Calculated properties

Q: What does rVV10 give for C17H22B10 (P-1, #2)?
A: The lowest zone-center optical phonon frequency (negative if imaginary) is 40.92 cm⁻¹.

Q: What does DFT (r2SCAN) give for In6PAs5 (R3, #146)?
A: The calculated direct gap Eg,dir is 0.279 eV.

Q: What does GW (G₀W₀@r2SCAN) give for LaSO (Cmce, #64)?
A: The calculated direct gap Eg,dir is 3.855 eV.

Task: estimate the BEEF-vdW result for Na3VTe4 (R3m, #160).
Answer: Hill shear modulus 6.14 GPa, modulus of elasticity (Hill average) 16.68 GPa, C11 27.68 GPa, C12 15.48 GPa and C13 16.31 GPa

Task: estimate the EAM (force field) result for PtCo4Ni3 (Pmm2, #25) (-2% isotropic strain within the (010) plane).
Answer: cell volume per atom 11 Å³/atom

Q: What does hybrid DFT (HSE06) give for Li2Au2SeS (C2/m, #12) (+0.5% isotropic strain within the (010) plane) (remark: doubtful: two programs disagree under PBEsol)?
A: The calculated band gap is 1.9 eV.

Task: estimate the vdW-DF-C09 result for HfTiVSe6 (Cm, #8) (uniaxially strained by +3% along [010]).
Answer: magnetic moment 0.1 μ_B/atom

Q: What does DFT (PBEsol) give for W2Fe3Si (P63/mmc, #194) (ferromagnetic alignment)?
A: The largest local magnetic moment (spin contribution) is 1.369 μ_B, the N(E) within ~0.4 eV of EF is 1.105 states/eV per atom and the spin polarization around the Fermi energy is -29.43 %.

Q: What does PET-OMat-S (machine-learned potential) give for FeCo6Sb (P4/mmm, #123)?
A: The cell volume per atom is 12 Å³/atom.

Task: estimate the HSE06+D3 result for ethanedinitrile (Pbca, #61) (under an applied pressure of 0.5 GPa).
Answer: first-shell N bond distance (max.) 1.153 angstrom and relative volume change -6.163 %

Task: estimate the DFT (r2SCAN) result for a 2D form of GaB3N2P2 (remark: doubtful).
Answer: ionization energy 5.3 eV

Q: What does optPBE-vdW give for ScRh2Ga4 (R-3m, #166)?
A: The N(E) within ~0.2 eV of EF is 0.542 states/eV per atom.